Computed values

| Compound | Space group | Method | Real part ε_1 of the complex permittivity for 633 nm light | Imaginary part of the dielectric function at 633 nm |
|---|---|---|---|---|
| V2W7 | P-3m1 | r²SCAN | -0.92 | 24 |